Calculated properties

When the reaction SiH3Cl(g) → SiH2Cl* + H* (dissociative adsorption) at the two atoms of one dimer (bare Si and bare Si) on Si(001)-(2×1) with all other surface sites capped by H (2.36 nm² slab cell) is calculated with r2SCAN+rVV10, the zero-point correction to the activation barrier (from the adsorbed state) is -0.01 eV, the zero-point correction to the transition-state energy (relative to the separated reactants) is 0.01 eV, the zero-point correction to the adsorption energy before reaction is 0.02 eV and the zero-point correction to the reaction energy (from the separated reactants to the product) is 0.04 eV.